| compound | system | functional | remark | result |
|---|---|---|---|---|
| isolated neutral Sn–Pt diatomic system | lowest potential curve found, separated-atom asymptote set to zero | scalar-relativistic PBE0 | not checked against measurements | potential energy of interaction with the atoms 0.4 Å apart 8479.9 eV; potential energy of interaction with the atoms 0.45 Å apart 5900.7 eV; potential energy of interaction with the atoms 0.5 Å apart 4245.1 eV; potential energy of interaction with the atoms 0.6 Å apart 2355.5 eV; potential energy of interaction with the atoms 0.7 Å apart 1355.3 eV; potential energy of interaction with the atoms 0.8 Å apart 800.9 eV |
| isolated neutral Rb–Sb diatomic system | lowest potential curve found, separated-atom asymptote set to zero | scalar-relativistic MP2 | not checked against measurements | potential energy of interaction with the atoms 1.5 Å apart 36.61 eV; potential energy of interaction with the atoms 1.6 Å apart 25.53 eV; potential energy of interaction with the atoms 1.8 Å apart 12.55 eV; potential energy of interaction with the atoms 2 Å apart 6.317 eV; potential energy of interaction with the atoms 2.2 Å apart 3.278 eV; potential energy of interaction with the atoms 2.4 Å apart 1.791 eV |
| an isolated pair of neutral S and Ru atoms | lowest electronic state found, relative to the separate atoms | scalar-relativistic CCSD(T) | not checked against measurements | potential energy of interaction with the atoms 0.3 Å apart 5043.7 eV; potential energy of interaction with the atoms 0.35 Å apart 3516.2 eV; potential energy of interaction with the atoms 0.4 Å apart 2471.7 eV; potential energy of interaction with the atoms 0.45 Å apart 1761.5 eV; potential energy of interaction with the atoms 0.5 Å apart 1291.1 eV; potential energy of interaction with the atoms 0.6 Å apart 741.0 eV |
| isolated neutral Mg–Cr diatomic system | lowest potential curve found, separated-atom asymptote set to zero | scalar-relativistic LDA | not checked against measurements | potential energy of interaction with the atoms 1 Å apart 62.06 eV; potential energy of interaction with the atoms 1.1 Å apart 39.88 eV; potential energy of interaction with the atoms 1.2 Å apart 25.96 eV; potential energy of interaction with the atoms 1.3 Å apart 17.57 eV; potential energy of interaction with the atoms 1.4 Å apart 12.20 eV; potential energy of interaction with the atoms 1.5 Å apart 8.619 eV |
| isolated neutral P–Cs diatomic system | lowest potential curve found, separated-atom asymptote set to zero | scalar-relativistic ωB97M-V | not checked against measurements | potential energy of interaction with the atoms 0.25 Å apart 8605.2 eV; potential energy of interaction with the atoms 0.3 Å apart 5736.2 eV; potential energy of interaction with the atoms 0.35 Å apart 3902.1 eV; potential energy of interaction with the atoms 0.4 Å apart 2734.4 eV; potential energy of interaction with the atoms 0.45 Å apart 1986.4 eV; potential energy of interaction with the atoms 0.5 Å apart 1491.4 eV |
| isolated neutral K–Pb diatomic system | lowest potential curve found, separated-atom asymptote set to zero | scalar-relativistic PBE0 | not checked against measurements | potential energy of interaction with the atoms 0.3 Å apart 8952.1 eV; potential energy of interaction with the atoms 0.35 Å apart 6037.2 eV; potential energy of interaction with the atoms 0.4 Å apart 4181.9 eV; potential energy of interaction with the atoms 0.45 Å apart 2972.0 eV; potential energy of interaction with the atoms 0.5 Å apart 2173.5 eV; potential energy of interaction with the atoms 0.6 Å apart 1242.7 eV |
| an isolated pair of neutral N and W atoms | lowest electronic state found, relative to the separate atoms | scalar-relativistic Hartree-Fock | not checked against measurements | potential energy of interaction with the atoms 0.5 Å apart 775.6 eV; potential energy of interaction with the atoms 0.6 Å apart 429.2 eV; potential energy of interaction with the atoms 0.7 Å apart 243.2 eV |
| an isolated pair of neutral Na and Sn atoms | lowest electronic state found, relative to the separate atoms | scalar-relativistic Hartree-Fock | not checked against measurements | potential energy of interaction with the atoms 0.6 Å apart 612.2 eV; potential energy of interaction with the atoms 0.7 Å apart 376.2 eV; potential energy of interaction with the atoms 0.8 Å apart 244.2 eV; potential energy of interaction with the atoms 0.9 Å apart 158.1 eV; potential energy of interaction with the atoms 1 Å apart 99.74 eV; potential energy of interaction with the atoms 1.1 Å apart 63.63 eV |
| isolated neutral C–Pb diatomic system | lowest potential curve found, separated-atom asymptote set to zero | scalar-relativistic PBE0 | not checked against measurements | potential energy of interaction with the atoms 0.2 Å apart 7784.8 eV; potential energy of interaction with the atoms 0.25 Å apart 4848.9 eV; potential energy of interaction with the atoms 0.3 Å apart 3179.8 eV; potential energy of interaction with the atoms 0.35 Å apart 2153.1 eV; potential energy of interaction with the atoms 0.4 Å apart 1511.1 eV; potential energy of interaction with the atoms 0.45 Å apart 1093.8 eV |
| an isolated pair of neutral Tc and Ir atoms | lowest electronic state found, relative to the separate atoms | scalar-relativistic CCSD(T) | not checked against measurements; lacks spin-orbit coupling, which matters here; less sure, as one determinant describes the pair poorly | potential energy of interaction with the atoms 1.8 Å apart -0.175 eV |
| an isolated pair of neutral Mo atoms | lowest electronic state found, relative to the separate atoms | scalar-relativistic CCSD(T) | not checked against measurements | potential energy of interaction with the atoms 0.45 Å apart 3566.6 eV; potential energy of interaction with the atoms 0.5 Å apart 2566.3 eV; potential energy of interaction with the atoms 0.6 Å apart 1444.3 eV; potential energy of interaction with the atoms 0.7 Å apart 862.9 eV; potential energy of interaction with the atoms 0.8 Å apart 516.7 eV; potential energy of interaction with the atoms 0.9 Å apart 303.7 eV |
| an isolated pair of neutral Hf and Pt atoms | lowest electronic state found, relative to the separate atoms | scalar-relativistic r2SCAN | not checked against measurements | potential energy of interaction with the atoms 0.45 Å apart 7426.2 eV; potential energy of interaction with the atoms 0.5 Å apart 5222.8 eV; potential energy of interaction with the atoms 0.6 Å apart 2637.6 eV; potential energy of interaction with the atoms 0.7 Å apart 1432.0 eV; potential energy of interaction with the atoms 0.8 Å apart 811.9 eV; potential energy of interaction with the atoms 0.9 Å apart 472.6 eV |
| an isolated pair of neutral Na and Si atoms | lowest electronic state found, relative to the separate atoms | scalar-relativistic ωB97M-V | not checked against measurements | potential energy of interaction with the atoms 0.8 Å apart 94.80 eV; potential energy of interaction with the atoms 0.9 Å apart 58.91 eV; potential energy of interaction with the atoms 1 Å apart 38.26 eV; potential energy of interaction with the atoms 1.1 Å apart 25.92 eV; potential energy of interaction with the atoms 1.2 Å apart 18.21 eV; potential energy of interaction with the atoms 1.3 Å apart 13.16 eV |
| isolated neutral He–Au diatomic system | lowest potential curve found, separated-atom asymptote set to zero | scalar-relativistic LDA | not checked against measurements | potential energy of interaction with the atoms 0.35 Å apart 716.3 eV; potential energy of interaction with the atoms 0.4 Å apart 504.8 eV; potential energy of interaction with the atoms 0.45 Å apart 362.2 eV; potential energy of interaction with the atoms 0.5 Å apart 264.1 eV; potential energy of interaction with the atoms 0.6 Å apart 146.6 eV; potential energy of interaction with the atoms 0.7 Å apart 85.13 eV |
| isolated neutral Rb–Ta diatomic system | lowest potential curve found, separated-atom asymptote set to zero | scalar-relativistic ωB97M-V | not checked against measurements; lacks spin-orbit coupling, which matters here | potential energy of interaction with the atoms 1.8 Å apart 9.320 eV; potential energy of interaction with the atoms 2 Å apart 4.357 eV; potential energy of interaction with the atoms 2.2 Å apart 2.094 eV; potential energy of interaction with the atoms 2.4 Å apart 0.918 eV; potential energy of interaction with the atoms 2.6 Å apart 0.188 eV; potential energy of interaction with the atoms 2.8 Å apart -0.234 eV |
| an isolated pair of neutral Ca and Os atoms | lowest electronic state found, relative to the separate atoms | scalar-relativistic ωB97M-V | not checked against measurements; lacks spin-orbit coupling, which matters here | potential energy of interaction with the atoms 1 Å apart 137.1 eV; potential energy of interaction with the atoms 1.1 Å apart 84.91 eV; potential energy of interaction with the atoms 1.2 Å apart 52.67 eV; potential energy of interaction with the atoms 1.3 Å apart 32.28 eV; potential energy of interaction with the atoms 1.4 Å apart 19.37 eV; potential energy of interaction with the atoms 1.5 Å apart 11.36 eV |
| an isolated pair of neutral B and Y atoms | lowest electronic state found, relative to the separate atoms | scalar-relativistic LDA | not checked against measurements | potential energy of interaction with the atoms 0.125 Å apart 9159.0 eV; potential energy of interaction with the atoms 0.15 Å apart 6609.0 eV; potential energy of interaction with the atoms 0.2 Å apart 3832.5 eV; potential energy of interaction with the atoms 0.25 Å apart 2479.4 eV; potential energy of interaction with the atoms 0.3 Å apart 1696.8 eV; potential energy of interaction with the atoms 0.35 Å apart 1178.7 eV |
| isolated neutral Ni–Pb diatomic system | lowest potential curve found, separated-atom asymptote set to zero | scalar-relativistic PBE0 | not checked against measurements | potential energy of interaction with the atoms 0.8 Å apart 491.4 eV; potential energy of interaction with the atoms 0.9 Å apart 303.5 eV |
| isolated neutral Ne–Ca diatomic system | lowest potential curve found, separated-atom asymptote set to zero | scalar-relativistic ωB97M-V | not checked against measurements | potential energy of interaction with the atoms 0.4 Å apart 945.3 eV; potential energy of interaction with the atoms 0.45 Å apart 706.4 eV; potential energy of interaction with the atoms 0.5 Å apart 521.2 eV; potential energy of interaction with the atoms 0.6 Å apart 289.3 eV; potential energy of interaction with the atoms 0.7 Å apart 170.5 eV; potential energy of interaction with the atoms 0.8 Å apart 107.2 eV |
| isolated neutral Cr–Tl diatomic system | lowest potential curve found, separated-atom asymptote set to zero | scalar-relativistic Hartree-Fock | not checked against measurements | potential energy of interaction with the atoms 0.3 Å apart 10743.6 eV; potential energy of interaction with the atoms 0.35 Å apart 7146.2 eV; potential energy of interaction with the atoms 0.4 Å apart 4869.2 eV; potential energy of interaction with the atoms 0.45 Å apart 3436.9 eV; potential energy of interaction with the atoms 0.5 Å apart 2497.6 eV; potential energy of interaction with the atoms 0.6 Å apart 1374.2 eV |
| an isolated pair of neutral Kr and Ag atoms | lowest electronic state found, relative to the separate atoms | scalar-relativistic r2SCAN | not checked against measurements | potential energy of interaction with the atoms 0.7 Å apart 837.5 eV; potential energy of interaction with the atoms 0.8 Å apart 515.6 eV; potential energy of interaction with the atoms 0.9 Å apart 315.6 eV; potential energy of interaction with the atoms 1 Å apart 195.1 eV; potential energy of interaction with the atoms 1.1 Å apart 123.3 eV; potential energy of interaction with the atoms 1.2 Å apart 79.74 eV |
| isolated neutral He–Mn diatomic system | lowest potential curve found, separated-atom asymptote set to zero | scalar-relativistic MP2 | not checked against measurements | potential energy of interaction with the atoms 0.05 Å apart 10025.1 eV; potential energy of interaction with the atoms 0.07 Å apart 6344.9 eV; potential energy of interaction with the atoms 0.1 Å apart 3754.5 eV; potential energy of interaction with the atoms 0.125 Å apart 2648.6 eV; potential energy of interaction with the atoms 0.15 Å apart 1965.3 eV; potential energy of interaction with the atoms 0.2 Å apart 1179.1 eV |
| isolated neutral N–Ar diatomic system | lowest potential curve found, separated-atom asymptote set to zero | scalar-relativistic CCSD(T) | not checked against measurements | potential energy of interaction with the atoms 0.35 Å apart 861.2 eV; potential energy of interaction with the atoms 0.4 Å apart 620.7 eV; potential energy of interaction with the atoms 0.45 Å apart 464.4 eV; potential energy of interaction with the atoms 0.5 Å apart 358.2 eV; potential energy of interaction with the atoms 0.6 Å apart 220.5 eV; potential energy of interaction with the atoms 0.7 Å apart 130.2 eV |
| isolated neutral B–Mg diatomic system | lowest potential curve found, separated-atom asymptote set to zero | scalar-relativistic r2SCAN | not checked against measurements | potential energy of interaction with the atoms 0.07 Å apart 7903.3 eV; potential energy of interaction with the atoms 0.1 Å apart 4722.7 eV; potential energy of interaction with the atoms 0.125 Å apart 3321.1 eV; potential energy of interaction with the atoms 0.15 Å apart 2444.9 eV; potential energy of interaction with the atoms 0.2 Å apart 1467.9 eV; potential energy of interaction with the atoms 0.25 Å apart 980.2 eV |
| an isolated pair of neutral Li and Pt atoms | lowest electronic state found, relative to the separate atoms | scalar-relativistic r2SCAN | not checked against measurements; lacks spin-orbit coupling, which matters here | potential energy of interaction with the atoms 0.7 Å apart 123.7 eV; potential energy of interaction with the atoms 0.8 Å apart 73.91 eV; potential energy of interaction with the atoms 0.9 Å apart 44.48 eV; potential energy of interaction with the atoms 1 Å apart 26.76 eV; potential energy of interaction with the atoms 1.1 Å apart 16.00 eV; potential energy of interaction with the atoms 1.2 Å apart 9.420 eV |
| isolated neutral He–Tc diatomic system | lowest potential curve found, separated-atom asymptote set to zero | scalar-relativistic r2SCAN | not checked against measurements; r2SCAN's free Tc atom has a configuration that isn't the lowest in CCSD(T) | potential energy of interaction with the atoms 0.6 Å apart 118.1 eV; potential energy of interaction with the atoms 0.7 Å apart 70.04 eV; potential energy of interaction with the atoms 0.8 Å apart 43.07 eV; potential energy of interaction with the atoms 0.9 Å apart 26.97 eV; potential energy of interaction with the atoms 1 Å apart 16.97 eV; potential energy of interaction with the atoms 1.1 Å apart 10.70 eV |
| an isolated pair of neutral Pd and I atoms | lowest electronic state found, relative to the separate atoms | scalar-relativistic PBE0 | not checked against measurements | potential energy of interaction with the atoms 1.4 Å apart 44.75 eV; potential energy of interaction with the atoms 1.5 Å apart 27.93 eV; potential energy of interaction with the atoms 1.6 Å apart 17.03 eV; potential energy of interaction with the atoms 1.8 Å apart 5.278 eV; potential energy of interaction with the atoms 2 Å apart 0.347 eV; potential energy of interaction with the atoms 2.2 Å apart -1.561 eV |
| isolated neutral Mn–Zn diatomic system | lowest potential curve found, separated-atom asymptote set to zero | scalar-relativistic MP2 | not checked against measurements | potential energy of interaction with the atoms 1.3 Å apart 26.83 eV; potential energy of interaction with the atoms 1.4 Å apart 18.38 eV; potential energy of interaction with the atoms 1.5 Å apart 12.72 eV; potential energy of interaction with the atoms 1.6 Å apart 8.764 eV; potential energy of interaction with the atoms 2 Å apart 2.693 eV; potential energy of interaction with the atoms 2.2 Å apart 1.511 eV |
| an isolated pair of neutral B and Sr atoms | lowest electronic state found, relative to the separate atoms | scalar-relativistic Hartree-Fock | not checked against measurements | potential energy of interaction with the atoms 0.125 Å apart 8978.8 eV; potential energy of interaction with the atoms 0.15 Å apart 6480.6 eV; potential energy of interaction with the atoms 0.2 Å apart 3750.5 eV; potential energy of interaction with the atoms 0.25 Å apart 2424.7 eV; potential energy of interaction with the atoms 0.3 Å apart 1672.9 eV; potential energy of interaction with the atoms 0.35 Å apart 1169.9 eV |
| isolated neutral Ti–Y diatomic system | lowest potential curve found, separated-atom asymptote set to zero | scalar-relativistic ωB97M-V | not checked against measurements | potential energy of interaction with the atoms 0.6 Å apart 854.1 eV; potential energy of interaction with the atoms 0.7 Å apart 516.3 eV; potential energy of interaction with the atoms 0.8 Å apart 315.7 eV; potential energy of interaction with the atoms 0.9 Å apart 194.6 eV; potential energy of interaction with the atoms 1 Å apart 124.3 eV; potential energy of interaction with the atoms 1.1 Å apart 79.55 eV |
| an isolated pair of neutral Be and Mo atoms | lowest electronic state found, relative to the separate atoms | scalar-relativistic LDA | not checked against measurements | potential energy of interaction with the atoms 0.8 Å apart 80.95 eV; potential energy of interaction with the atoms 0.9 Å apart 49.02 eV; potential energy of interaction with the atoms 1 Å apart 29.62 eV; potential energy of interaction with the atoms 1.1 Å apart 18.10 eV; potential energy of interaction with the atoms 1.2 Å apart 11.42 eV; potential energy of interaction with the atoms 1.3 Å apart 7.541 eV |
| isolated neutral O–Ag diatomic system | lowest potential curve found, separated-atom asymptote set to zero | scalar-relativistic CCSD(T) | not checked against measurements | potential energy of interaction with the atoms 0.5 Å apart 760.3 eV; potential energy of interaction with the atoms 0.6 Å apart 412.9 eV; potential energy of interaction with the atoms 0.7 Å apart 232.7 eV; potential energy of interaction with the atoms 0.8 Å apart 136.9 eV; potential energy of interaction with the atoms 0.9 Å apart 82.77 eV; potential energy of interaction with the atoms 1 Å apart 50.44 eV |